{"compound": "rhombohedral Ca2Pt3Zn", "space_group": "#166", "system": "neutral O_i, vs. pure elements, 24 atoms/cell", "method": "DFT-HSE06", "remark": "doubtful: it includes the strain energy of another functional's geometry", "energy of formation [eV]": -0.98}
{"compound": "rhombohedral GaAl5P6", "space_group": "#146", "system": "neutral V_P (site 2 of 4), vs. pure elements, 48 atoms/cell", "method": "PET-OMat-S (machine-learned potential)", "energy of formation [eV]": 3.80}
{"compound": "Ti5NbC2N4", "space_group": "P3m1", "system": "neutral Ti vacancy (site 5 of 5), 48-atom cell, from the pure elements", "method": "DFT-HSE06", "remark": "doubtful: it includes the strain energy of another functional's geometry", "energy of formation [eV]": 5.97}
{"compound": "rhombohedral BaCu4As2", "space_group": "#166", "system": "neutral V_Ba, vs. pure elements, 28 atoms/cell", "method": "MACE-MPA-0 (machine-learned potential)", "energy of formation [eV]": 2.24}
{"compound": "monoclinic PdNi3N", "space_group": "#12", "system": "neutral V_Ni (site 2 of 3), vs. pure elements, 30 atoms/cell", "method": "PET-OMat-S (machine-learned potential)", "energy of formation [eV]": 0.77}
{"compound": "V", "space_group": "Pm-3n", "system": "neutral V vacancy (12-fold site), 32-atom cell, from the pure elements", "method": "MEAM (force field)", "energy of formation [eV]": 2.22}
{"compound": "trigonal Sc3GaAl2N6", "space_group": "#164", "system": "neutral Ga_Sc (site 2 of 2), vs. pure elements, 48 atoms/cell", "method": "DFT-HSE06", "remark": "doubtful: it includes the strain energy of another functional's geometry", "energy of formation [eV]": 4.04}
{"compound": "orthorhombic Rb2PdSe2", "space_group": "#71", "system": "neutral Se_i, vs. pure elements, 35 atoms/cell", "method": "DFT-r2SCAN", "energy of formation [eV]": 0.72}